First-principles data

compound & symmetry & theory & total magnetic moment per atom [μB per atom] \\
\hline
BaBeNpN3 & Cmcm, #63 & r2SCAN & 0.33 \\
OsBe2B2 & Pa-3, #205 & PBE & 0.00 \\
PbF3 & Cmme, #67 & r2SCAN+rVV10 & 0.00 \\
HfOTe & P4/nmm, #129 & PBE & 0.00 \\
Sr5Co2Fe2O11 & C2/m, #12 & r2SCAN+U & 0.00 \\
Zn2SiO4 & I-42d & PBE & 0.00 \\
LiMnGe & P21/m, #11 & r2SCAN & 0.00 \\
YbNiH3 & Pm-3m, #221 & r2SCAN & 0.00 \\